First-principles data

monoclinic InGaZnO4 (P2/m, monoclinic), Cr dopant on a Ga site, Ga and Zn ordered in rows, charge +1, spin 1, about Cs symmetry, nucleus: In with 6 O at 2.14 to 2.23 Å, 3.61 Å from the atom with the most spin, mean of 2 alike by HSE06 (remark: the isotropic part lacks core polarization) → A_iso(¹¹⁵In) 15.1 MHz, anisotropic ¹¹⁵In hyperfine interaction constant b (A∥ = a + 2b) 1.24 MHz
bixbyite In2O3, interstitial N atom, charge +1, spin 1, about C1 symmetry, nucleus: In with 5 O at 2.07 to 2.22 Å and 1 N at 2.42 Å, 2.42 Å from the atom with the most spin by PBEsol on HSE06 geometries (remark: the isotropic part lacks core polarization) → A_iso(¹¹⁵In) 75.0 MHz, anisotropic ¹¹⁵In hyperfine interaction constant b (A∥ = a + 2b) 8.49 MHz